Calculated properties

Crystal, System, Functional, Remark, "log10(k_max / s⁻¹) at 300 °C in 100 Pa N₂, with k_max an upper bound on the rate constant"
gas-phase reaction Ru(C2H5)Cp(CO)2 → Ru(C2H5)(CO)2 + Cp, -, a collision-limit estimate on PBE0-D3(BJ) with Lindemann falloff, not checked against measurements, -12.0
gas-phase reaction TaI4 → TaI3 + I, -, a collision-limit estimate on CCSD(T)//PBE0-D3(BJ) with Lindemann falloff, not checked against measurements, -11.3
gas-phase reaction EtCpH → EtCp + H, EtCpH: 1-ethylcyclopentadiene, a collision-limit estimate on PBE0-D3(BJ) with Lindemann falloff, not checked against measurements, -12.5
gas-phase reaction CH3N(CH3)CHCHN(CH3)CH3 → CH3N(CH3)CHCHNCH3 + CH3, -, a collision-limit estimate on ωB97M(2)//PBE0-D3(BJ) with Lindemann falloff, not checked against measurements, -2.9
gas-phase reaction Al(dmap)Cl2 → Al(dmap)Cl + Cl, dmap: 1-dimethylamino-2-propoxide, a collision-limit estimate on ωB97M-V//PBE0-D3(BJ) with Lindemann falloff, not checked against measurements, -31.9
gas-phase reaction Al(N(CH3)2)2(dmap) → Al(CH3NCH2CH(CH3)O)(N(CH3)2)2 + CH3, dmap: 1-dimethylamino-2-propoxide, a collision-limit estimate on ωB97M(2)//PBE0-D3(BJ) with Lindemann falloff, not checked against measurements, -10.6
gas-phase reaction Ru(dmpd)2 → Ru(CH3C(CH2)CHC(CH2)CH2) + Hdmpd, "Hdmpd: 2,4-dimethyl-1,3-pentadiene, dmpd: 2,4-dimethylpentadienyl", transition-state theory on ωB97M(2)//PBE0-D3(BJ) with Lindemann falloff, the same calculation in ωB97M-V missed its lab check on main-group rates; the saddle lies below the separated products; far from the other functionals, -18.6
gas-phase reaction ZrCp2Cl2 → ZrCp2Cl + Cl, -, a collision-limit estimate on ωB97M(2)//PBE0-D3(BJ) with Lindemann falloff, not checked against measurements, -21.7
gas-phase reaction SiH2Cl2 → SiHCl2 + H, -, a collision-limit estimate on PBE0-D3(BJ) with Lindemann falloff, not checked against measurements, -18.3
gas-phase reaction cyclo[C(CH3)(SiH3)CHCHCHCH] → cyclo[C(SiH3)CHCHCHCH] + CH3, -, a collision-limit estimate on PBE0-D3(BJ) with Lindemann falloff, not checked against measurements, -7.4
the gas-phase reaction Ru(Me-amd)2(CO)2 → RuH(Me-amd)(CO)2 + CH3NC(CH3)NCH2, "Me-amd: N,N'-dimethylacetamidinate", transition-state theory on ωB97M-V//PBE0-D3(BJ) with Lindemann falloff, "this method missed its lab check on main-group rates; the saddle lies below the separated products; a bond opens before this saddle, over an unknown barrier", 0.9
the gas-phase reaction cyclo[C(CH3)(SiCl3)CHCHCHCH] → MeCp + SiCl3, -, a collision-limit estimate on ωB97M-V//PBE0-D3(BJ) with Lindemann falloff, not checked against measurements, -7.0
gas-phase reaction Al(C2H5)2F → Al(C2H5)(CH2)F + CH3, -, a collision-limit estimate on ωB97M(2)//PBE0-D3(BJ) with Lindemann falloff, not checked against measurements, -13.0
gas-phase reaction AlH2F → AlH2 + F, -, a collision-limit estimate on r2SCAN-D4//PBE0-D3(BJ) with Lindemann falloff, not checked against measurements, -45.5
the gas-phase reaction NbCl4 → NbCl3 + Cl, -, a collision-limit estimate on ωB97M-V//PBE0-D3(BJ) with Lindemann falloff, not checked against measurements, -19.4
gas-phase reaction SiF3I → SiF3 + I, -, a collision-limit estimate on ωB97M(2)//PBE0-D3(BJ) with Lindemann falloff, not checked against measurements, -14.7
the gas-phase reaction Cu(P(CH3)3)(acac) → Cu(acac) + P(CH3)3, acac: acetylacetonate, a collision-limit estimate on r2SCAN-D4//PBE0-D3(BJ) with Lindemann falloff, not checked against measurements, -0.6
the gas-phase reaction Sc(acac)3 → Sc(CH3C(O)CHC(CH2)O)(acac) + Hacac, "Hacac: acetylacetone (enol), acac: acetylacetonate", transition-state theory on r2SCAN-D4//ωB97M-V with Lindemann falloff, the same calculation in ωB97M-V missed its lab check on main-group rates; the saddle lies below the separated products, -5.9
gas-phase reaction CHCCHCCCHCHO → CHCCHCCCHCO + H, -, a collision-limit estimate on r2SCAN-D4//PBE0-D3(BJ) with Lindemann falloff, not checked against measurements, -9.6
gas-phase reaction dmbd → CH3C(CH2)C(CH2)CH2 + H, "dmbd: 2,3-dimethylbutadiene", a collision-limit estimate on ωB97M-V//PBE0-D3(BJ) with Lindemann falloff, not checked against measurements, -16.9
gas-phase reaction CH3C(CH2)NCH2 → CH2CNCH2 + CH3, -, a collision-limit estimate on r2SCAN-D4//PBE0-D3(BJ) with Lindemann falloff, not checked against measurements, -9.7
gas-phase reaction H2O2 → 2 OH, -, a collision-limit estimate on r2SCAN-D4//PBE0-D3(BJ) with Lindemann falloff, not checked against measurements, -7.0
gas-phase reaction Al(C2H5)2F → Al(C2H5)F + C2H5, -, a collision-limit estimate on r2SCAN-D4//PBE0-D3(BJ) with Lindemann falloff, not checked against measurements, -6.9
gas-phase reaction RuOF4 → RuOF3 + F, -, a collision-limit estimate on PBE0-D3(BJ) with Lindemann falloff, not checked against measurements, -8.5